Computed values

- LuGaO3 (P63cm): PBE0 (remark: without LO-TO splitting) highest zone-center phonon frequency 728 cm⁻¹
- CdInCrS4 (Imma): r²SCAN (remark: without LO-TO splitting) highest zone-center phonon frequency 369 cm⁻¹
- Mg2Ge3O8 (P4332): r²SCAN (remark: without LO-TO splitting) highest zone-center phonon frequency 782 cm⁻¹
- ZnZrNb2O8 (P2): HSE (remark: without LO-TO splitting) highest zone-center phonon frequency 851 cm⁻¹